Within vdW-DF2, Zn2Cd3Te5 (I-4m2) is found to have a GH of 13.58 GPa, a modulus of elasticity (Hill average) of 35.96 GPa, an elastic tensor component C11 of 51.43 GPa, an elastic tensor component C12 of 18.85 GPa, an elastic tensor component C13 of 29.97 GPa and an elastic tensor component C33 of 47.16 GPa.
Within PBE0+SOC, Ga2Cu2Se2TeS (C2) is found to have a GH of 31.51 GPa, a modulus of elasticity (Hill average) of 81.27 GPa, a maximum zone-centre vibrational frequency of the computational cell of 330.1 cm⁻¹, a mixing energy relative to CuGaSeTe and CuGaSeS in the I212121 structure of 4.958 meV atom⁻¹, an isotropic Poisson ratio (VRH) of 0.290 and a longitudinal acoustic velocity (polycrystalline average) of 4.447 km s⁻¹.
Within PET-OMat-S (machine-learned potential), Pt2PdZrSc2 (C2/c) is found to have a GH of 41.67 GPa, a modulus of elasticity (Hill average) of 112.9 GPa, a maximum zone-centre vibrational frequency of the computational cell of 221.6 cm⁻¹, an isotropic Poisson ratio (VRH) of 0.354, a longitudinal acoustic velocity (polycrystalline average) of 4.335 km s⁻¹ and a S-wave velocity of the polycrystalline material of 2.059 km s⁻¹.
Cd2Be2SeTe3 (Fmm2) was studied in PET-OMAD-S (machine-learned potential), where its GH equals 22.44 GPa, its modulus of elasticity (Hill average) equals 58.74 GPa, its isotropic Poisson ratio (VRH) equals 0.309, its longitudinal acoustic velocity (polycrystalline average) equals 3.811 km s⁻¹, its S-wave velocity of the polycrystalline material equals 2.004 km s⁻¹ and its Debye temperature from elastic constants equals 224.7 K.
Ga3BP3Sb (Amm2) was studied in PET-MAD-S 1.6 (machine-learned potential), where its GH equals 56.51 GPa, its modulus of elasticity (Hill average) equals 138.3 GPa, its isotropic Poisson ratio (VRH) equals 0.224, its Vickers hardness (empirical model) equals 8.534 GPa, its longitudinal acoustic velocity (polycrystalline average) equals 5.882 km s⁻¹ and its S-wave velocity of the polycrystalline material equals 3.508 km s⁻¹.
Within MACE-MPA-0 (machine-learned potential), PtCuIrNb (Pmmm) is found to have a GH of 102.3 GPa, a modulus of elasticity (Hill average) of 270.7 GPa, an isotropic Poisson ratio (VRH) of 0.323, a longitudinal acoustic velocity (polycrystalline average) of 5.071 km s⁻¹, a S-wave velocity of the polycrystalline material of 2.591 km s⁻¹ and a Debye temperature from elastic constants of 351.8 K.
Within MACE-MPA-0 (machine-learned potential), Ni8CoFeMn2 (Fmmm) (remark: not the ground state) is found to have a GH of 81.31 GPa, a modulus of elasticity (Hill average) of 209.9 GPa, a maximum zone-centre vibrational frequency of the computational cell of 277.3 cm⁻¹, a mixing energy relative to MnCoNi4 and MnFeNi4 in the Pmmm structure of -5.934 meV atom⁻¹, an isotropic Poisson ratio (VRH) of 0.291 and a longitudinal acoustic velocity (polycrystalline average) of 5.712 km s⁻¹.
Within SevenNet-l3i5 (machine-learned potential), NiV5 (Cmmm) is found to have a GH of 45.64 GPa, a modulus of elasticity (Hill average) of 126.7 GPa, an isotropic Poisson ratio (VRH) of 0.388, a longitudinal acoustic velocity (polycrystalline average) of 6.151 km s⁻¹, a S-wave velocity of the polycrystalline material of 2.628 km s⁻¹ and a Debye temperature from elastic constants of 374.9 K.